Simulation summary

Sc$_3$LiNa$_2$Se$_6$ (C2/m) was studied in r2SCAN meta-GGA, where its electron band mass equals 0.70 m_e.

K3TmY2S6 (C2/m) was studied in r²SCAN+rVV10, where its electron band mass equals 0.56 m_e.

Within r²SCAN+rVV10, ordered Rb$_{0.5}$Na$_{0.5}$I (R$\bar{3}$m) is found to have an electron band mass of 0.32 m_e.

Within r2SCAN meta-GGA, Al$_4$SiC$_4$ (P6$_3$mc) is found to have an electron band mass of 0.34 m_e.

Within r2SCAN meta-GGA, TlVO$_2$(SO$_4$)·3H$_2$O (P2$_1$) is found to have an electron band mass of 5.40 m_e.

BaAlB$_4$O$_8$(OH)·H$_2$O (C2/c) was studied in r2SCAN meta-GGA, where its electron band mass equals 0.59 m_e.

Within r²SCAN+rVV10, CsK2BS3 (Pmmn) is found to have an electron band mass of 0.52 m_e.

Ho$_3$Si$_3$O$_{10}$F (P2$_1$/c) was studied in r2SCAN meta-GGA, where its electron band mass equals 0.51 m_e.

Within r2SCAN meta-GGA, cupromolybdite (Mo$_2$Cu$_3$O$_9$) is found to have an electron band mass of 27.00 m_e.

Within r²SCAN+U, NiMgGe$_2$O$_6$ (C2/c) is found to have an electron band mass of 0.38 m_e.

SnCeCs$_2$Se$_4$ (P2/m) was studied in r²SCAN+rVV10, where its electron band mass equals 17.00 m_e.

Within r²SCAN+rVV10, EuBrCl (Pnma) is found to have an electron band mass of 0.62 m_e.

Within r²SCAN+rVV10, Hg2(H4TeO6)(H6TeO6)·2H2O (P-1) is found to have an electron band mass of 1.10 m_e.

MnNiSe$_2$ (P$\bar{3}$m1) was studied in r2SCAN meta-GGA, where its electron band mass equals 0.56 m_e.

Within r²SCAN+rVV10, Tl3In3SnBr8 (R-3m) is found to have an electron band mass of 0.31 m_e.

Within r²SCAN+rVV10, C$_{10}$H$_8$Cl$_2$O$_3$ (Cc) is found to have an electron band mass of 7.20 m_e.

Within r²SCAN+rVV10, NaB$_3$H$_8$ (Pmmn) is found to have an electron band mass of 0.69 m_e.

Within r2SCAN meta-GGA, Sr5ZnGa6S15 (Ama2) is found to have an electron band mass of 0.39 m_e.

Within r2SCAN meta-GGA, RbMnScS3 (Cmcm) is found to have an electron band mass of 1.70 m_e.

Rb3YTa2O8 (P-3m1) was studied in r2SCAN meta-GGA, where its electron band mass equals 0.51 m_e.

VO2 (P-1) was studied in r²SCAN+U, where its electron band mass equals 2.80 m_e.

Mn$_2$O$_3$F (Amm2) was studied in r²SCAN+U, where its electron band mass equals 1.20 m_e.

Within r²SCAN+U, CrTmO$_4$ (I4$_1$22) is found to have an electron band mass of 4.10 m_e.

Within r²SCAN+rVV10, Zr$_6$BeK$_3$Cl$_{15}$ (C2/c) is found to have an electron band mass of 15.00 m_e.

Within r2SCAN meta-GGA, Pu$_3$AlCs$_2$O$_{12}$ (R$\bar{3}$m) is found to have an electron band mass of 4.80 m_e.

Within r²SCAN+U+rVV10, In$_3$MnTl$_3$Br$_8$ (R$\bar{3}$m) is found to have an electron band mass of 0.30 m_e.

C8H9ClO2 (Pnma) was studied in r²SCAN+rVV10, where its electron band mass equals 4.50 m_e.

CsPdI2Br6 (C2) was studied in r²SCAN+rVV10, where its electron band mass equals 1.60 m_e.

Within r²SCAN+rVV10, Sn$_2$BaO$_3$ (Pca2$_1$) is found to have an electron band mass of 0.77 m_e.

Within r²SCAN+rVV10, C$_{30}$H$_{22}$N$_2$O$_2$S$_4$ (P$\bar{1}$) is found to have an electron band mass of 21.00 m_e.

Within r2SCAN meta-GGA, Bi$_2$YbO$_4$Br (P4/mmm) is found to have an electron band mass of 32.00 m_e.

Within r2SCAN meta-GGA, Ca3Si9B36C (R3m) is found to have an electron band mass of 0.64 m_e.